First-principles data

When V7Fe6 in R-3m is calculated with r²SCAN (remark: doubtful; without LO-TO splitting), the highest phonon wavenumber at q = 0 (without LO–TO splitting) is 419 cm⁻¹.
When tetragonal VPt7 in #139 is calculated with PBEsol (remark: without LO-TO splitting), the highest phonon wavenumber at q = 0 (without LO–TO splitting) is 216 cm⁻¹.
When Ag3Zn3Al2 in C2/m is calculated with PBEsol (remark: without LO-TO splitting), the highest phonon wavenumber at q = 0 (without LO–TO splitting) is 263 cm⁻¹.
We ran PET-OMat-S (machine-learned potential) on trigonal CoPt2Ni2Si4 in #156 (remark: without LO-TO splitting) and found that its highest phonon wavenumber at q = 0 (without LO–TO splitting) is 411 cm⁻¹.
We ran PBEsol on LaYBC2 in I4mm (remark: without LO-TO splitting) and found that its highest phonon wavenumber at q = 0 (without LO–TO splitting) is 1306 cm⁻¹.
When orthorhombic VCoNi2Si5 in #44 is calculated with PBEsol (remark: without LO-TO splitting), the highest phonon wavenumber at q = 0 (without LO–TO splitting) is 419 cm⁻¹.
When tetragonal TiTaNb in #107 is calculated with PET-OMAD-S (machine-learned potential) (remark: without LO-TO splitting), the highest phonon wavenumber at q = 0 (without LO–TO splitting) is 202 cm⁻¹.
We ran PET-OMat-S (machine-learned potential) on tetragonal Ga2AlNP2 in #119 (remark: without LO-TO splitting) and found that its highest phonon wavenumber at q = 0 (without LO–TO splitting) is 501 cm⁻¹.
We ran SevenNet-l3i5 (machine-learned potential) on Sr2AgZn in P4/mmm (remark: without LO-TO splitting) and found that its highest phonon wavenumber at q = 0 (without LO–TO splitting) is 96 cm⁻¹.
When trigonal K2CuIrH6 in #164 is calculated with LDA (remark: without LO-TO splitting), the highest phonon wavenumber at q = 0 (without LO–TO splitting) is 1961 cm⁻¹.
When tetragonal IrCo8 in #139 is calculated with PBEsol (remark: without LO-TO splitting), the highest phonon wavenumber at q = 0 (without LO–TO splitting) is 284 cm⁻¹.
When tetragonal SrAg2Te2 in #139 is calculated with LDA (remark: without LO-TO splitting), the highest phonon wavenumber at q = 0 (without LO–TO splitting) is 142 cm⁻¹.